At the HSE06 level, a pair made of Ti on the Hf site and N in an interstitial position in monoclinic hafnia (charge +2, spin 1/2, about C1 symmetry, nucleus: Ti with 7 O at 1.88 to 2.22 Å and 1 N at 2.59 Å, part of the defect, 2.59 Å from the atom with the most spin) shows a N↑ − N↓ in the atom's Voronoi cell of 0.003 electrons, a s-orbital spin population in the atom's PAW sphere of 0.001 electrons and a d-projected spin magnetization within the atom's PAW sphere of 0.002 electrons. According to PBEsol on HSE06 geometries, Tc on the Si site in 4H-silicon carbide (space group P6_3mc, #186) (4H polytype, charge 0, spin 1/2, on the quasi-cubic site of Si, about C1 symmetry, nucleus: Si with 4 C at 1.88 to 1.90 Å, 3.02 Å from the atom with the most spin) has a N↑ − N↓ in the atom's Voronoi cell of 0.019 electrons.